First-principles data

According to r2SCAN + Landauer transport, P substituting for Ni at the (111) twin boundary in MnP-type NiSi (2.63 solute atoms per nm²) (remark: this method missed its lab check on pure metals' clean boundaries; may not be converged) has a specific resistance added to the clean boundary's of 0.090 fΩ m², a specific resistance of 1.64 fΩ m², a mean electron reflection probability of 50.1 % and a Landauer conductance per area of 0.3055 ×10¹⁵ S/m².
According to HSE06, Ca on Al's site next to Hf on Al's site in α-Al2O3 (space group R-3c) (charge +1, spin 1/2, about C1 symmetry, nucleus: Hf with 6 O at 2.00 to 2.07 Å, part of the defect, 5.35 Å from the atom with the most spin) (remark: the isotropic part lacks core polarization) has an isotropic ¹⁷⁷Hf hyperfine coupling a of -0.17 MHz and an axial ¹⁷⁷Hf hyperfine coupling b (A∥ = a + 2b) of 0.03 MHz.
According to HSE06, the (Ta_Zr + H_i) complex in monoclinic ZrO2 (space group P21/c, #14) (global-minimum configuration found for each charge state) (remark: the pair may not be bound; not checked against measurements) has a lowest principal value of the elastic dipole (positive if it expands the crystal) (charge +2, Fermi level at the valence band top) of -9.2 eV, a middle principal value of the elastic dipole (positive if it expands the crystal) (charge +2, Fermi level at the valence band top) of -0.1 eV and a highest principal value of the elastic dipole (positive if it expands the crystal) (charge +2, Fermi level at the valence band top) of 1.3 eV.
According to r2SCAN on HSE06 geometries, the (Si_Hf + Si_Hf) complex in HfZrO4 (space group Pc, #7) (polar orthorhombic phase, Hf and Zr in alternate (001) planes, charge +1, spin 1/2, about C1 symmetry, nucleus: O with 1 Si at 1.65 Å and 2 Zr at 2.18 to 2.34 Å, 2.56 Å from the atom with the most spin) (remark: a lower, rearranged state exists; in a test radical the isotropic part was over 25% off the all-electron value) has an isotropic ¹⁷O hyperfine coupling a of -18.3 MHz and an axial ¹⁷O hyperfine coupling b (A∥ = a + 2b) of -11.4 MHz.
At the harmonic transition-state theory on r2SCAN+rVV10//rev-vdW-DF2 level, the reaction Rh(acac)(cod)* → Rh(acac)* + cod* on Rh(211) precovered with 5.6 Al per nm² (1.78 nm² cell, acac: acetylacetonate, cod: 1,5-cyclooctadiene) (remark: the same calculation in rev-vdW-DF2 missed its lab check on clean surfaces' barriers; it may split as it lands; the slab's lower magnetic state isn't used; may be too fast, as any rise to the separated fragments isn't counted) shows a log10 of the forward rate constant in s⁻¹ (200 °C) of 3.0, a log10 of the forward rate constant in s⁻¹ (300 °C) of 4.9 and a log10 of the forward rate constant in s⁻¹ (400 °C) of 6.3.
According to r2SCAN on HSE06 geometries, the (Cu_Zn + S_O) complex in ZnO (charge +2, spin 1/2, about C1 symmetry, nucleus: Cu with 2 O at 1.82 Å, 1 S at 2.18 Å and 2 Zn at 2.59 to 2.72 Å, part of the defect and with the most spin) (remark: not checked against measurements) has a quadrupole coupling eQVzz/h of ⁶³Cu of -33.3 MHz.
At the ωB97M-V/C-PCM//B3LYP-D4 level, the aqueous cleavage of the Zr-O bond of Zr(OSiH3)2(OH)-OSiH3 (a cluster model of a silicate of Zr) by HF2⁻ (3 further explicit waters, etchant at 1 mol/L, a path on which the metal first binds the new group) (remark: this method missed its lab check; the change with temperature is unreliable; another path, with a much lower barrier, may be taken instead; the metal has fewer neighbors than in many solids, so may react far more easily than its film; the metal may hold too few waters; ωB97M-V's barriers on metals are below measured ones; forms with a further bridge, which can be much lower, were left out) shows a log10 of the Eyring rate per bond in s⁻¹ (80 °C, 1 mol/L of etchant) of 2.5.
According to r2SCAN, an O atom (bonded to 1 In, 1 Ga and 1 Zn; 2.74 Å from the defect) at an O vacancy holding two H (charge 0; as two H on metals; the missing O was bonded to 2 Ga and 1 Zn; nearest metals Zn at 1.7 Å, Ga at 1.9 Å, Ga at 2.1 Å, Ga at 3.1 Å and Zn at 3.3 Å) in amorphous 1:2:1 indium-gallium-zinc oxide (remark: not checked against measurements; a learned potential made the glass; with the core hole its sign may differ) has an initial-state O 1s binding-energy shift (relative to its element's mean in the defect-free film) of 0.45 eV and an initial-state O 1s binding-energy shift (relative to the same atom without the defect) of 0.09 eV.